[r2SCAN+rVV10 on rev-vdW-DF2 geometries] clean Cu(100), ordered monolayer of the thiol C12H26S (R-SH → RS* + ½ H2, R = dodecyl), molecular coverage 3.94 nm⁻², 1 per periodic cell (remark: not checked against measurements): work function of the bare surface = 4.66 eV